[PBEsol+DMFT] ZnAl₅Fe₈Ge₂ (Amm2), near configuration: largest lasting moment of a d shell in the paramagnet = 1.089 μB, largest instantaneous moment of a d shell = 1.928 μB
[PBEsol+DMFT] Al₃Fe₈Nb (P3m1), neutral aluminum vacancy defect (Vac_Al) (next to 3 Al, 12 Fe and 1 Nb), simulation box of 36 atoms: largest lasting moment of a d shell in the paramagnet = 1.211 μB, largest instantaneous moment of a d shell = 2.112 μB
[PBEsol+DMFT] V₃As₂ (P4/m): largest lasting moment of a d shell in the paramagnet = 1.854 μB, largest instantaneous moment of a d shell = 2.501 μB
[PBEsol+DMFT] CoIrTiSc (F4̄3m), neutral iridium vacancy defect (Vac_Ir), simulation box of 32 atoms: largest lasting moment of a d shell in the paramagnet = 0.681 μB, largest instantaneous moment of a d shell = 1.611 μB
[PBEsol+DMFT] Rh₃Ta, film with its surfaces parallel to the (111) planes, about 11 Å thick, with palladium in place of the outermost rhodium: largest lasting moment of a d shell in the paramagnet = 0.099 μB, largest instantaneous moment of a d shell = 1.256 μB, mass enhancement of the quasiparticles = 1.111
[PBEsol+DMFT] TiIrGe (P-6m2): largest lasting moment of a d shell in the paramagnet = 0.204 μB, largest instantaneous moment of a d shell = 1.615 μB, mass enhancement of the quasiparticles = 1.169
[PBEsol+DMFT] TiAu2 (I4/mmm), Mg substituting for Ti, 20% Mg: largest lasting moment of a d shell in the paramagnet = 0.255 μB, largest instantaneous moment of a d shell = 1.665 μB
[PBEsol+DMFT] La9Co2NiBi3 (P-3m1): largest lasting moment of a d shell in the paramagnet = 0.057 μB, largest instantaneous moment of a d shell = 1.390 μB, mass enhancement of the quasiparticles = 1.027
[PBEsol+DMFT] GaMn₂Cr (Fm3̄m), neutral manganese vacancy defect (Vac_Mn), simulation box of 32 atoms (remark: doubtful: the cell, or its vacuum, may be too small for this result): largest lasting moment of a d shell in the paramagnet = 1.742 μB, largest instantaneous moment of a d shell = 2.538 μB
[PBEsol+DMFT] potassium manganese chloride (P2₁/m), (001) surface plane, t_film = 8.0 Å (remark: not the ground state): largest lasting moment of a d shell in the paramagnet = 4.862 μB, largest instantaneous moment of a d shell = 4.876 μB
[PBEsol+DMFT] MnCu₂SiS₄ (I4̄2m): largest lasting moment of a d shell in the paramagnet = 4.769 μB, largest instantaneous moment of a d shell = 4.794 μB
[PBEsol+DMFT] D022 vanadium trialuminide, germanium atom occupying a vanadium lattice site (Ge_V), 1 out of 9: largest lasting moment of a d shell in the paramagnet = 0.290 μB, largest instantaneous moment of a d shell = 1.914 μB
[PBEsol+DMFT] Fe3Co5 (R-3m): largest lasting moment of a d shell in the paramagnet = 2.405 μB, largest instantaneous moment of a d shell = 2.675 μB
[PBEsol+DMFT] IrV₂Te₆ (C2/m), (110) surface plane, t_film = 7.7 Å: largest lasting moment of a d shell in the paramagnet = 1.968 μB, largest instantaneous moment of a d shell = 2.561 μB
[PBEsol+DMFT] TiScSi (P4/nmm), (001) surface plane, t_film = 7.2 Å: largest lasting moment of a d shell in the paramagnet = 0.324 μB, largest instantaneous moment of a d shell = 1.657 μB, mass enhancement of the quasiparticles = 1.297
[PBEsol+DMFT] β-H₂CoO₂: largest lasting moment of a d shell in the paramagnet = 2.876 μB, largest instantaneous moment of a d shell = 2.897 μB
[PBEsol+DMFT] NiCoIr₂, film with its surfaces parallel to the (100) planes, ca. 7 Å thick: largest lasting moment of a d shell in the paramagnet = 1.224 μB, largest instantaneous moment of a d shell = 1.762 μB, mass enhancement of the quasiparticles = 1.904
[PBEsol+DMFT] Ir₃Ru₂NiBa₃As₆ (F222): largest lasting moment of a d shell in the paramagnet = 0.140 μB, largest instantaneous moment of a d shell = 1.466 μB, mass enhancement of the quasiparticles = 1.085
[PBEsol+DMFT] beta-ferrous sulfate, neutral oxygen vacancy defect (Vac_O) (1-fold site), simulation box of 48 atoms: largest lasting moment of a d shell in the paramagnet = 3.868 μB, largest instantaneous moment of a d shell = 3.886 μB
[PBEsol+DMFT] MnLa₄OSe₆ (P6₃mc), strontium atom occupying a lanthanum lattice site (Sr_La) (site 1 of 2), 1 out of 8: largest lasting moment of a d shell in the paramagnet = 4.692 μB, largest instantaneous moment of a d shell = 4.729 μB
[PBEsol+DMFT] RhSrBaO₃ (C2/m), (100) surface plane, t_film = 6.5 Å: largest lasting moment of a d shell in the paramagnet = 0.498 μB, largest instantaneous moment of a d shell = 1.272 μB, mass enhancement of the quasiparticles = 1.805
[PBEsol+DMFT] distrontium cuprate (Immm), hydrogen atom occupying an oxygen lattice site (H_O) (next to 2 Cu), H doping level: 16.7%: largest lasting moment of a d shell in the paramagnet = 0.064 μB, largest instantaneous moment of a d shell = 0.464 μB
[PBEsol+DMFT] Fe13Ge3 (Pm-3m), Li substituting for Ge, 1 in 6: largest lasting moment of a d shell in the paramagnet = 2.283 μB, largest instantaneous moment of a d shell = 2.560 μB
[PBEsol+DMFT] FeCrLaP₂ (I4̄m2): largest lasting moment of a d shell in the paramagnet = 1.214 μB, largest instantaneous moment of a d shell = 2.266 μB
[PBEsol+DMFT] Ni6CuAl5 (Immm), Fe substituting for Ni (next to 6 Al, 2 Cu and 6 Ni), 16.7% Fe: largest lasting moment of a d shell in the paramagnet = 0.683 μB, largest instantaneous moment of a d shell = 1.772 μB
[PBEsol+DMFT] Al₂IrV (Fm3̄m), (110) surface plane, t_film = 6.4 Å: largest lasting moment of a d shell in the paramagnet = 2.981 μB, largest instantaneous moment of a d shell = 3.257 μB
[PBEsol+DMFT] Cu₂GdO₄ (I4₁/a), neutral gadolinium vacancy defect (Vac_Gd), simulation box of 28 atoms: largest lasting moment of a d shell in the paramagnet = 0.151 μB, largest instantaneous moment of a d shell = 0.840 μB
[PBEsol+DMFT] K2TiRuO6 (Fm-3m), neutral Ti vacancy, 40-atom cell: largest lasting moment of a d shell in the paramagnet = 0.442 μB, largest instantaneous moment of a d shell = 1.742 μB
[PBEsol+DMFT] Co₇Nb₂, film with its surfaces parallel to the (001) planes, ca. 12 Å thick: largest lasting moment of a d shell in the paramagnet = 0.736 μB, largest instantaneous moment of a d shell = 1.777 μB, mass enhancement of the quasiparticles = 1.810
[PBEsol+DMFT] AgCrY₂C (P4/mmm): largest lasting moment of a d shell in the paramagnet = 2.570 μB, largest instantaneous moment of a d shell = 3.010 μB
[PBEsol+DMFT] TiZr₂C₃ (I4/mmm), neutral titanium vacancy defect (Vac_Ti), simulation box of 30 atoms: largest lasting moment of a d shell in the paramagnet = 0.000 μB, largest instantaneous moment of a d shell = 1.468 μB
[PBEsol+DMFT] FeCu₃S₄ (I4̄2m): largest lasting moment of a d shell in the paramagnet = 2.573 μB, largest instantaneous moment of a d shell = 2.900 μB